rev-vdW-DF2 gives the dissociation step SiIN(CH3)2(a) → N(CH3)2(a) + SiI(a) on the Si-terminated C49-TiSi2(021) slab (bulk cell with a < c < b) a N-Si distance in the transition state (breaking bond) of 2.44 Å, a magnitude of the transition state's imaginary frequency (rigid slab) of 110 cm-1, a net Bader charge on the adsorbate in the transition state of -0.85 e and a zero-point correction to the forward barrier of -0.05 eV.

r²SCAN predicts that In incorporated on the C sublattice in 4H-silicon carbide (4H host, defect with net charge -1 on the hexagonal carbon lattice site) has an on-site force constant of In (softest direction) of 24.3 eV/Å², an on-site force constant of In (intermediate direction) of 26.1 eV/Å² and an on-site force constant of In (stiffest direction) of 26.1 eV/Å².

HSE06 ΔSCF on r2SCAN+rVV10 geometries predicts that a Mg atom (bonded to 3 C, and to 3 O of the surface) of intact adsorbed MgCp2 on clean (0001)-oriented α-Al2O3 surface (adsorbate coverage of 0.73 per nm²) (remark: not checked against measurements; partly dissociated, with a bond stretched by over 18%) has a core-level Mg 2p3/2 binding-energy shift (relative to Mg bonded to 10 C in gaseous MgCp2) of -1.14 eV.

PBEsol ΔSCF on HSE06 geometries gives a Si atom (bonded to 2 O at 1.63 to 1.64 Å, 1 Ge at 2.32 Å and 1 Si at 2.34 Å; 0.8 Å into the Si0.25Ge0.75 from the interface) in a stack of relaxed Si0.25Ge0.75(001) capped with SiO2 (remark: atoms' shifts narrowly missed their lab check; one small model of the interface; the alloy is an ordered stand-in; the frozen core made Si's shifts 12% too large in test molecules) a core-level Si 2p binding-energy shift (relative to the mean line inside the Si0.25Ge0.75) of 1.27 eV, an initial-state part of the Si 2p shift (relative to the mean line inside the Si0.25Ge0.75) of 0.49 eV and a final-state (screening) part of the Si 2p shift (relative to the mean line inside the Si0.25Ge0.75) of 0.78 eV.

RPBE + dilute-defect thermodynamics predicts that interstitial Si in CaSi2 (R-3m) (in an open site, not as a dumbbell, lowest such form found) (remark: not checked against measurements) has an effective (Arrhenius) formation energy at 300 °C (stoichiometric crystal) of 2.10 eV, an effective (Arrhenius) formation energy at 300 °C (0.2 at.% excess Ca) of 2.91 eV and an effective (Arrhenius) formation energy at 300 °C (0.2 at.% excess Si) of 1.69 eV.

HSE06 predicts that defect complex of an oxygen vacancy and an added nitrogen atom near the a-Al2O3/a-In3GaZn2O8 heterointerface (a-Al2O3 side of interface 2, d = 0.4 Å) (remark: one site in one model; shallow levels aren't counted; includes a wider rearrangement of the stack) has a stable charge with the Fermi level at the VBM of amorphous In3GaZn2O8 of 4 e and a stable charge with the Fermi level at the CBM of amorphous In3GaZn2O8 of -1 e.

harmonic transition-state theory on RPBE//rev-vdW-DF2 predicts that NHN* → NH* + N* on the Hf/N-terminated HfN(100) surface (remark: the program warned about an electronic state; only an estimate, as no saddle converged) has a log10 of the forward rate constant in s⁻¹ (200 °C) of 0.6, a log10 of the forward rate constant in s⁻¹ (300 °C) of 2.8, a log10 of the forward rate constant in s⁻¹ (400 °C) of 4.3 and a log10 of the backward rate constant in s⁻¹ (300 °C, per site at unit coverages) of 1.4.

r²SCAN gives wurtzite AlN doped with 8.33% Sc on the cation sites ((0001) thin film under -3% biaxial strain, one quasirandom Al44Sc4N48 supercell, monodomain state) (remark: not checked against measurements) a piezoelectric constant d33,f of a clamped film (along its normal) of 2.56 pm/V.

ωB97M-V//ωB97X-D3(BJ) predicts that gaseous Mo(CO)3(CNMe) (name: tricarbonyl(methyl isocyanide)molybdenum) has a vertical ionization energy of 7.21 eV.

DD-PBE0 on HSE06 geometries gives interstitial N in monoclinic ZrO2 (P21/c) (charge -2, spin 1/2, about C1 symmetry, nucleus: Zr with 7 O at 2.08 to 2.40 Å and 1 N at 2.12 Å, 2.12 Å from the atom with the most spin) (remark: this charge is never the stable one) a quadrupole coupling eQVzz/h of ⁹¹Zr of 31.3 MHz and a net spin on the atom (in its Voronoi cell) of -0.018 electrons.

PBEsol ΔSCF on r2SCAN geometries predicts that a pair made of a vacancy on the O sublattice and a vacancy on the O sublattice in cubic indium(III) oxide (charge +2, atom: O with 4 In at 2.14 to 2.24 Å, 2.7 Å from the defect) (remark: such values missed their lab check) has a core-level O 1s binding-energy shift (relative to the perfect crystal) of 0.92 eV.

r²SCAN gives C on Ge's site next to interstitial H in diamond-cubic Ge (Fd-3m) (net spin 1 μB at charge 0 and 0 μB at charge -1, in a metastable form at charge -1) (remark: such energies were too low in their lab check) a vertical photoionization energy (electron release from charge -1) of 0.27 eV and a vertical emission energy if radiative (hole capture at charge -1) of 0.18 eV.

LAK on r2SCAN geometries predicts that an O atom (neighbours Ga at 1.88 Å (which has 4 O), Ga at 1.91 Å (4 O), In at 2.19 Å (5 O), In at 2.55 Å (6 O); 2.25 Å from the defect) at an O vacancy (charge +2; the missing O was bonded to 4 In and 1 Ga; nearest metals Ga at 2.2 Å, In at 2.2 Å, In at 2.4 Å, In at 2.5 Å and In at 2.6 Å) in amorphous In-Ga-O with In:Ga = 3:1 (remark: such values missed their lab check; a learned potential made the glass; includes a lasting rearrangement of the glass) has a quadrupole coupling C_Q of ¹⁷O of -2.23 MHz and a field-gradient asymmetry η of 0.74.

r²SCAN gives defect complex of an oxygen vacancy and an added hydrogen atom near the a-Al2O3/a-InGaZnO4 heterointerface (a-InGaZnO4 side of interface 2, d = 6.6 Å) (remark: one site in one model; includes a wider rearrangement of the stack; the passivant doesn't stay bonded at the defect; not checked against measurements) a binding energy (positive if bound) relative to a free H atom (charge +1 before and after) of 3.11 eV.

ωB97X-D3(BJ) gives gaseous GaCl⁻ (doublet, anion of: gallium monochloride) a zero-point energy of 0.016 eV and a harmonic wavenumber of 256 cm-1.

transition-state theory on HSE06-D3(BJ)//r2SCAN+rVV10 predicts that the reaction [C2H3O2]* + Ru(dmbd)(CO)3 → [C2H3O2]Ru(dmbd)(CO)2* + CO (Ru(dmbd)(CO)3 = tricarbonyl(2,3-dimethylbutadiene)ruthenium) at a full inhibitor layer of acetic acid (bound by AcOH + OH* → C2H3O2* + H2O; 3.4 per nm²), less one molecule per cell, on amorphous SiO2 with 4.1 OH per nm² (1.45 nm² cell, gas at 10 Pa) (remark: not checked against measurements; an unconfirmed saddle; one patch of a glass that a learned potential made; the slab has a lower form; with estimated vibrations) has a log10 of the net rate per site in s⁻¹, ignoring competing reactions (150 °C) of -14.8, a log10 of the net rate per site in s⁻¹, ignoring competing reactions (250 °C) of -12.1 and a log10 of the net rate per site in s⁻¹, ignoring competing reactions (350 °C) of -10.3.